DFT results

According to HSE06 + SOC, CB electrons in orthorhombic BeBr2 (beryllium bromide) (Ibam) has a Seebeck coefficient at 900 K and a carrier concentration of 1e+18 cm⁻³ of -625 μV/K, a Seebeck coefficient at 900 K and a carrier concentration of 1e+19 cm⁻³ of -428 μV/K, a Seebeck coefficient at 900 K and a carrier concentration of 1e+20 cm⁻³ of -244 μV/K and a Seebeck coefficient at 900 K and a carrier concentration of 1e+21 cm⁻³ of -112 μV/K.